{"compound": "diamond (carbon)", "system": "substitutional B dopant neighboring a substitutional S dopant, charge 0, spin 1/2, about Cs symmetry, nucleus: S with 3 C at 1.70 to 1.76 Å and 1 B at 1.72 Å, part of the defect and with the most spin", "method": "r²SCAN on HSE06 geometries", "remark": "the sign means little, as η is near 1", "quadrupole coupling eQVzz/h of ³³S [MHz]": 15.7}